Simulation summary

Formula  Case  Functional  Remark  E$_{des}$ of the etch product [eV]
fluorinated ($\bar{1}$11) surface of monoclinic ZrO$_{2}$ with 18.0 F atoms per nm²  reaction Zr(PEt3)* + 4 F* → Zr vacancy + ZrF4(PEt3)(g) at a top Zr atom (originally bonded to 6 F; already out on the surface, 6.4 Å from its lattice site), rebuilt surface, 1.33 nm² simulation cell  rev-vdW-DF2//r²SCAN+rVV10  not checked against measurements; a state may be metastable; the surface has many rebuilt forms, and lower ones may exist; the surface is metastable, as it has a lower form  2.80